DFT results

Crystal  Symmetry  System  Method  ρ0 [μΩ·cm]  Specific residual resistivity of the defects ρ0/c [μΩ cm per % of sites]
RuAl  Pm-3m  randomly placed In atoms on Ru sites, 2.8 per 100 lattice sites, or 6% of the Ru sites, atoms at rest, averaged over directions  PBEsol + Kubo-Greenwood  20.9  7.4